- (101) surface of α-cristobalite SiO2 with a single-silanol density of 4.9 nm⁻², C atom (in a molecule with no bond to the surface; bonded to H and 2 N) of intact adsorbed imidazole, adsorbate coverage of 0.61 per nm²: r2SCAN+rVV10 d(C–H) 1.08 Å, min. C-N bond distance 1.32 Å, longest C–N bond 1.35 Å, Δz above the uppermost heavy atom of the adsorbate-free surface 1.3 Å